First-principles data

We ran DD-PBE0 on HSE06 geometries on the B-vacancy pair (B(Ga)–Va(As)) in gallium monoarsenide (GaAs) (charge 0, spin 1/2, about Cs symmetry, nucleus: As with 4 Ga at 2.45 to 2.46 Å, 5.87 Å from the atom with the most spin) (remark: this charge is never the stable one; the isotropic part lacks core polarization) and found that its isotropic hyperfine coupling to arsenic-75 is 79.5 MHz and its b(⁷⁵As) (anisotropic hf term, A∥ = a + 2b) is 6.37 MHz.

We ran r2SCAN on HSE06 geometries on As on N's site next to Be on Ga's site in wurtzite GaN [P63mc] (charge 0, spin 1/2, about Cs symmetry, nucleus: As with 1 Be at 2.28 Å and 3 Ga at 2.29 to 2.30 Å, part of the defect and with the most spin) (remark: the isotropic part lacks core polarization; in a test radical the isotropic part was over 25% off the all-electron value) and found that its isotropic hyperfine coupling to arsenic-75 is 179 MHz and its b(⁷⁵As) (anisotropic hf term, A∥ = a + 2b) is 183 MHz.